DFT results

When C on B's site at the perfect screw dislocation in BN (F-43m, No. 216) (b = 1/2⟨110⟩, ξ ∥ ⟨110⟩, lowest-energy core among those found, 10.2 Å of line per defect) is calculated with HSE06 on r2SCAN geometries (remark: the same calculation in r2SCAN missed its lab check in Si), the binding energy to the dislocation (positive if they attract, Fermi level 1.71 eV above the valence band) is 0.87 eV and the binding energy to the dislocation (positive if they attract, Fermi level 4.51 eV above the valence band) is 4.28 eV. We ran r2SCAN on an ordered alloy with Ge on 1 of 16 Cu sites in Cu (Fm-3m, No. 225) (Cu15Ge, no net charge, symmetry Im-3m, stretched along [110], other stresses zero) and found that its volume change (at 8.8% tensile strain) is 1.4 % and its volume change (at 10% tensile strain) is 1.3 %.